Calculated properties

RuAl2 (I4/mmm), Hf substituting for Ru, 1 in 9 | AM05 (remark: doubtful: it includes the strain energy of another functional's geometry) | substitution energy E_sub: 3.19 eV
monoclinic Zn₃CdMg₂S₆ (Cm), point defect Br_{S} (next to 2 Cd and 2 Zn), 1 out of 12 | HSE (remark: doubtful: it includes the strain energy of another functional's geometry) | substitution energy E_sub: 1.93 eV
rhombohedral GaIn₃O₆ (R-3), point defect Ge_{Ga} (site 2 of 2), 1 out of 4 | MACE-MPA-0 (machine-learned potential) | substitution energy E_sub: 0.66 eV
hexagonal Y₅Ge₃ (P6₃/mcm), point defect Ga_{Ge}, 1 out of 12 | r²SCAN | substitution energy E_sub: 0.80 eV
cubic ytterbium dialuminide (Fd-3m), point defect Ni_{Al}, 1 out of 16 | r²SCAN | substitution energy E_sub: -0.02 eV
rhombohedral gallium(II) sulfide (R-3m), point defect Mo_{S}, 1 out of 14 | r²SCAN+rVV10 | substitution energy E_sub: 5.44 eV
monoclinic SnSr₂O₂S₂ (C2/m), point defect Se_{S}, 1 out of 8 | SevenNet-l3i5 (machine-learned potential) | substitution energy E_sub: 0.22 eV
La2SnI2 (R-3m), Y substituting for La, 1 in 14 | vdW-DF-cx (remark: doubtful: it includes the strain energy of another functional's geometry) | substitution energy E_sub: 0.08 eV
β-Al2TiO5 (Cmcm), Ru substituting for Al, 1 in 12 | DFT-LDA (remark: doubtful: it includes the strain energy of another functional's geometry) | substitution energy E_sub: 7.10 eV
CsKO2 (C2/c), Sr substituting for K, 1 in 8 | r²SCAN | substitution energy E_sub: -0.38 eV
MgLaPt2Al2 (P-3m1), Cd substituting for Mg, 1 in 6 | r²SCAN | substitution energy E_sub: 0.65 eV
monoclinic NbZrNO₃ (P2₁), point defect Hf_{Zr}, 1 out of 4 | r²SCAN | substitution energy E_sub: -0.16 eV
cubic BiAgFr₂I₆ (Fm-3m), point defect Sn_{Bi}, 1 out of 4 | HSE (remark: doubtful) | substitution energy E_sub: 0.40 eV
orthorhombic CaGe₂O₅, point defect C_{O} (site 3 of 4), 1 out of 20 | r²SCAN+D3(BJ) | substitution energy E_sub: 7.19 eV
rhombohedral RuBa₃NaO₆ (R-3c), point defect Co_{Ru}, 1 out of 4 | DFT-LDA (remark: not the ground state; doubtful: it includes the strain energy of another functional's geometry) | substitution energy E_sub: 1.46 eV
AlB2-type zirconium diboride, point defect Gd_{Zr}, 1 out of 8 | HSE | substitution energy E_sub: 2.12 eV